Computed values

LAK + Boltzmann transport with a constant mean free path run on Y2Ir3Ge5 (Ibam, No. 72), geometry optimized at the r²SCAN level, axis convention c < a < b (remark: the same calculation in r2SCAN missed its lab check) finished: ordinary Hall coefficient R0 at 295 K in a weak field parallel to a (negative for electron-like carriers) = 3.06 ×10⁻¹⁰ m³/C, ordinary low-field Hall coefficient RH for B ∥ b at 295 K (negative for electrons) = -1.26 ×10⁻¹⁰ m³/C, ordinary part of the weak-field Hall coefficient at 295 K for H//c (RH < 0 if electron-like) = 8.51 ×10⁻¹⁰ m³/C, 295 K ordinary Hall coeff. (low field, avg. over directions, − for electrons, + for holes) = 3.44 ×10⁻¹⁰ m³/C
PBEsol on HSE06 geometries run on Si, Au(Si)-H(i) complex, net charge 0, S = 1 spin state, roughly Cs-symmetric (remark: the ground state is unsure) finished: sum of Au atomic spin populations = 0.26 electrons, sum of H atomic spin populations = 0.04 electrons, sum of Si atomic spin populations = 1.70 electrons
r²SCAN run on W at the Σ7 (0001) twist grain boundary in hcp Ru, one solute atom per 1.33 nm² (remark: not checked against measurements) finished: segregation energy to the free surface, referenced to a substitutional solute in bulk Ru, without solute migration to another surface site after cleavage (negative favours segregation) = 0.05 eV
harmonic transition-state theory on r2SCAN+rVV10//rev-vdW-DF2 run on bond scission of adsorbed SiF4 that gives SiF3* and F* on iridium (111) (remark: the same calculation in rev-vdW-DF2 missed its lab check on barriers) finished: lg(k_fwd/s⁻¹) at 200 °C = 2.5, lg(k_fwd/s⁻¹) at 300 °C = 4.1, lg(k_fwd/s⁻¹) at 400 °C = 5.3, log10 of the reverse rate constant in s⁻¹ at 300 °C, per site at unit coverages = 7.8, common logarithm of the reaction probability per molecule striking the surface from the gas at 300 °C = -8.0
DD-PBE0 on r2SCAN+rVV10 geometries run on periodic (111) heterostructure of alternating SrTiO3 and LaAlO3 perovskite layers, m = 3 and n = 1 cation layers, stress σ = 0, P1 (remark: not checked against measurements) finished: calculated energy band gap = 4.03 eV
rev-vdW-DF2//r2SCAN+rVV10 run on initially bare Ge(100), with buckled dimers (p(2×2)), after adsorbing 6.3 F per nm², 1.28 nm² cell (remark: r2SCAN+rVV10 missed its lab check on level shifts) finished: vacuum potential energy step change from the unmodified surface, relative to the deep-slab potential = 2.24 eV
PBE0-D3(BJ)//ωB97X-D3(BJ) run on gas-phase dissociation CH2OMe → OCH3 + CH2, parent molecule: methoxymethyl radical (remark: not checked against measurements) finished: energy required to break the bond at T = 0 K = 4.07 eV
HSE run on MgO, C(O) center, charge +2, spin 1, about C2v symmetry (remark: this charge is never the stable one) finished: sum of C atomic spin populations = 1.33 electrons, sum of Mg atomic spin populations = 0.23 electrons, sum of O atomic spin populations = 0.45 electrons
r2SCAN+rVV10 run on bare TiN(100), bis(tert-butylimido)bis(dimethylamido)molybdenum adsorbed on a full inhibitor layer of butanal (bound by butanal → C4H7O* + ½ H2; 5.6 per nm²), less one molecule per cell,, 1.78 nm² cell (remark: not checked against measurements) finished: E_ads of the molecule (negative = bound) = -0.83 eV
HSE run on Si2N2O (Cmc21), Zn on Si's site, charge +1, spin 3/2, about C1 symmetry, nucleus: N with 2 Si at 1.74 to 1.75 Å and 1 Zn at 1.97 Å, with the most spin, mean of 2 alike (remark: not fully relaxed) finished: ¹⁴N principal hyperfine coupling constant (smallest in magnitude) = -1.45 MHz, intermediate-magnitude principal value of the ¹⁴N hyperfine tensor = -2.78 MHz, largest-magnitude principal value of the ¹⁴N hyperfine tensor = 35.4 MHz, core polarisation term of the ¹⁴N isotropic HFCC = -12.9 MHz
RPBE//rev-vdW-DF2 run on cyclo[CCHCHCHCHCH]* → cyclo[CCCHCHCHCH]* + H* on Si-terminated tetragonal WSi2(112) (remark: not checked against measurements) finished: reaction energy relative to isolated adsorbed species, without coadsorbate interactions = 0.40 eV
DD-PBE0 run on interstitial O in loosely packed, low-density amorphous InGaZnO4 (5.53 g/cm³), at a site where it rests at charge 0 as a peroxide ion, with O bonded to Zn at 1.98 Å, In at 2.17 Å, and O bonded to Ga at 1.99 Å, Zn at 2.05 Å, In at 2.57 Å (remark: a learned potential made the glass; not checked against measurements, and a related check on crystals missed; one site in one model) finished: (0/2-) transition level below the conduction band = 1.35 eV, (0/2-) transition level above the valence band = 2.43 eV
ωB97X-D3(BJ) run on reactant adduct in the vapor-phase protolysis step AlCl3 + H2O2 → Al(OOH)Cl2 + HCl, 2S+1 = 1 finished: S_rel (298 K, 1 bar, separated reactants as zero) = -150.8 J/(mol K), total Hirshfeld charge of the reactant 1 fragment = -0.23 e
r²SCAN run on beta-Si3N4, C(i) center, charge +2, Cs symmetry, local vibrational mode: the highest of 2, an asymmetric N-C-N stretch (remark: the structure may be metastable in r2SCAN) finished: kinetic energy distribution (KED) fraction for the C atom in the defect = 0.56, fraction of the mode's kinetic energy on an N atom 1.39 Å from the defect's C (larger fraction of 2 such atoms) = 0.19, proportion of the vibrational mode's kinetic energy carried by an N neighbour 1.39 Å away from the C of the defect (lesser share of 2 such neighbours) = 0.17, angle between the c axis and the displacement of the defect C atom = 1 deg
PBE0-D3(BJ) run on gas-phase reaction Rh(hfac)3 + H2 → RhH(hfac)2 + Hhfac, hfac: hexafluoroacetylacetonato (remark: not checked against measurements) finished: 298 K reaction enthalpy = 54.4 kJ mol⁻¹, ΔrS(298 K, 1 bar) = 104 J/(mol K)
DFT-LDA run on Ti-doped wurtzite ZnO with Ti on 4.17% of cation sites and charge-compensating vacancies on 4.17% of cation sites, zero external stress, random alloy modelled by one Zn44Ti2O48 SQS (remark: not checked against measurements) finished: unit-cell edge length a = 3.194 Å, c = 5.143 Å
r²SCAN run on wurtzite AlN with B on 8.33% of the cation sites, (0001) film at -3% biaxial strain, one quasi-random Al44B4N48 cell (remark: not checked against measurements) finished: static dielectric tensor component ε11 = ε22 at constant strain (3 ∥ c) = 7.63, static relative permittivity εr along c at constant strain = 9.40
r2SCAN+rVV10 run on initially bare Ni(110), after adsorbing 17.7 H per nm², 0.68 nm² cell (remark: its electronic state is in doubt) finished: mean Bader charge of added H bonded to 3 Ni = -0.25 e, average H-Ni distance for added H with 3 bonded Ni neighbors = 1.676 Å
ωB97M-V/SMD//B3LYP-D4 run on aqueous cleavage of the In-O bond of In(OH)2(H2O)-OSn(OH)3 (a cluster model of an oxide of In, Ga, Zn or Sn, such as IGZO or ITO) by H3PO4, 3 extra explicit H2O, [etchant] = 1 M, incoming ligand coordinates to the metal first (remark: this method missed its lab check; the change with temperature is unreliable; the metal has fewer neighbors than in many solids, so may react far more easily than its film; the metal may hold too few waters; ωB97M-V's barriers on metals are below measured ones; forms with a further bridge, which can be much lower, were left out) finished: Δ‡G at 80 °C (greatest increase from the reactants or any preceding local minimum) = 43.8 kJ mol⁻¹, log10 of the Eyring rate constant per bond (s⁻¹) at 80 °C and 1 M etchant = 6.4, Δ‡G at 160 °C (greatest increase from the reactants or any preceding local minimum) = 45.2 kJ mol⁻¹, log10 of the Eyring rate constant per bond (s⁻¹) at 160 °C and 1 M etchant = 7.5
r2SCAN+rVV10 run on SiOₓ glass (x = 1.75, simulated as Si40O70), one H2 molecule, at rest in the lowest-energy site of one cell, centered 3.07 Å from the nearest atom of the pristine glass, shortest contact H–O 2.85 Å (remark: the glass is a bond-switching model) finished: net AIM charge on the molecule = 0.00 e, molecular bond distance d_mol = 0.746 Å, max. atomic displ. (host atoms) = 0.02 Å, strain energy of the glass network = 0.00 eV
r2SCAN ΔSCF on r2SCAN+rVV10 geometries run on bare (110) face of NiAl, Cl atom (bonded to Mo) of intact adsorbed MoCl5, adsorbed at a surface density of 1.08 × 10¹⁴ per cm² (remark: its lab check passed, but had no case like this; may be in another magnetic state; a charge-transfer final state, so the main line may lie higher) finished: Cl 2p3/2 XPS peak position on a Fermi-referenced binding-energy scale calibrated with one measured line = 196.17 eV
ωB97M-V/SMD//B3LYP-D4 run on Si-N bond breaking by H2O (aqueous, Si3N4 cluster model Si(NH2)2F-NHSiH3), associative route in pure H₂O, 6 explicit waters in addition to the reactants (remark: this method missed its lab check; the change with temperature is unreliable; ωB97M-V's Si-N barriers are far below those from measured etch rates) finished: Δ‡G at 80 °C (greatest increase from the reactants or any preceding local minimum) = 71.7 kJ mol⁻¹, base-10 logarithm of the per-bond Eyring rate (s⁻¹) in neat water at 80 °C = 2.3, Δ‡G at 160 °C (greatest increase from the reactants or any preceding local minimum) = 89.3 kJ mol⁻¹, base-10 logarithm of the per-bond Eyring rate (s⁻¹) in neat water at 160 °C = 2.2
LAK + Boltzmann transport with a constant mean free path run on LaRh3Ga2 (P6/mmm, No. 191), relaxed using the r2SCAN functional (remark: the same calculation in r2SCAN missed its lab check; may not be converged; so anisotropic that a polycrystal's value can lie far from the mean) finished: ordinary Hall coefficient R0 at 295 K in a weak field parallel to a (negative for electron-like carriers) = -1.02 ×10⁻¹⁰ m³/C, ordinary part of the weak-field Hall coefficient at 295 K for H//c (RH < 0 if electron-like) = 11.2 ×10⁻¹⁰ m³/C, 295 K ordinary Hall coeff. (low field, avg. over directions, − for electrons, + for holes) = 3.04 ×10⁻¹⁰ m³/C
HSE06-D3(BJ)//r2SCAN+rVV10 run on a-SiO2 with a surface OH coverage of 4.1 per nm², reaction O-H* + Hf(NMe2)4 → O-Hf(NMe2)3* + HNMe2 (Hf(NMe2)4 = tetrakis(dimethylamido)hafnium) at a full inhibitor layer of trimethoxy(phenyl)silane (bound by SiPh(OMe)3 + H* → SiC8H11O2* + CH4O; 2.1 per nm²), less one molecule per cell,, simulation cell cross-section 1.45 nm² (remark: not checked against measurements; a higher saddle may lie on the way; an unconfirmed saddle; one patch of a glass that a learned potential made; the reference layer relaxed to a lower form; the slab has a lower form) finished: TS energy relative to separated reactants = -0.83 eV, ETS − EIS, with the adsorbed state as initial state (IS) = 0.31 eV
r2SCAN+rVV10 run on single Ir atom on freestanding 1T-PtSe2 monolayer with two Se vacancies at nearest sites on opposite faces (remark: this method missed its lab check; a lower state that displaces an atom of the sheet isn't counted) finished: binding energy at the most stable site, relative to the free atom (positive = bound) = 5.86 eV, energy at the most stable site relative to bulk Ir = 1.72 eV, energy at the most stable site relative to an adatom on the pristine sheet = -2.03 eV
LAK on r2SCAN geometries run on amorphous In-Ga-Zn oxide (In:Ga:Zn = 1:3:2), O atom (neighbours Ga at 1.88 Å (which has 3 O), Ga at 1.96 Å (4 O), In at 2.24 Å (6 O), In at 2.43 Å (6 O); 2.19 Å from the defect) at an O vacancy holding one H (charge +1; as H on metal; the missing O was bonded to 2 Ga and 1 Zn; nearest metals Ga at 1.7 Å, Zn at 1.9 Å, Ga at 2.1 Å, Ga at 2.9 Å and In at 3.5 Å) (remark: such values missed their lab check; a learned potential made the glass) finished: ¹⁷O NMR quadrupolar coupling parameter C_Q = 1.93 MHz, electric field gradient asymmetry parameter = 0.27
rev-vdW-DF2 on r2SCAN+rVV10 geometries run on single HCl molecule on freestanding graphene with a pore formed by removing two fused rings (ten carbons) and capping each of the 8 edge atoms with one H (remark: r2SCAN+rVV10 missed its lab check on the few such cases measured) finished: Ead at the equilibrium physisorption distance (negative means bound) = -0.255 eV
r2SCAN+rVV10 run on hydroxylated monoclinic HfO2(-111), with 2.3 terminal OH and 2.3 bridging OH per nm², after replacing 4.6 OH per nm² by Br, removal of one surface atom as HfBr4(g), 1.31 nm^2 surface supercell (remark: not checked against measurements; an upper bound) finished: removal energy at the easiest site found, with any ligands taken from the surface = 8.15 eV
ωB97M-V/SMD//B3LYP-D4 with no outer waters run on [ZnCl3(OH)]²⁻ dianion in the aqueous phase, tetrahedral configuration, multiplicity 1 finished: WBI of the Zn-Cl bond = 0.21, Wiberg bond order of the Zn–hydroxide bond = 0.19
r²SCAN run on amorphous ternary oxide containing indium and gallium in a mole ratio of 1 to 5, O atom (neighbours Ga at 1.82 Å (which has 4 O), Ga at 1.83 Å (4 O), In at 2.14 Å (4 O); 5.56 Å from the defect) at an O vacancy holding one H (charge 0; as H on metal; the missing O was bonded to 1 In and 2 Ga; nearest metals Ga at 1.8 Å, In at 2.1 Å, Ga at 2.7 Å, Ga at 3.5 Å and Ga at 3.6 Å) (remark: a learned potential made the glass; it may ionize in a larger cell; this form is never the stable one in HSE06) finished: s-projected atomic spin population (PAW sphere) = 0.017 electrons, p component of the local spin magnetization in the PAW sphere = 0.026 electrons
r2SCAN-D4/SMD//B3LYP-D4 run on aqueous oxidation of the Si-Si bond of Si(GeH3)(SiH3)(OH)-SiH3 (a cluster model of SiGe) by peracetic acid, with 3 extra water molecules treated explicitly, 1 mol L⁻¹ etchant, oxidation via a multistep mechanism (remark: this method missed its lab check) finished: free energy of the product complex with respect to the isolated reactants at 25 °C = -489.2 kJ mol⁻¹
GGA-PBEsol run on m-ZrO2, Ga hopping between interstitial positions, path: the lowest for long-range travel within one plane, charge +3 (remark: a rival form or path lies close; not checked against measurements) finished: minimum eigenvalue of ΔPij = Pij(saddle) − ⟨Pij(ground state)⟩, averaged over orientations, P being the elastic dipole tensor (positive for expansion) = -7.9 eV, middle principal value of the elastic dipole difference between the transition state and the orientational average of the ground state, positive for expansion = 15.5 eV, max. principal value of the migration dipole tensor, transition state minus orientational average of the ground state (> 0 for expansion) = 19.6 eV